First-principles data

additional He atom in a-Ta₂N, mean over cells, most stable site half filled in equilibrium with ideal He gas / r2SCAN (remark: not checked against measurements; a cell of the glass isn't fully settled; a most stable site has a host atom moved to another place, and a lower one may have been missed; a learned potential made the glass) / log10 of the gas pressure in bar at 25 °C 27.5 / log10 of the gas pressure in bar at 100 °C 23.2 / log10 of the gas pressure in bar at 400 °C 15.5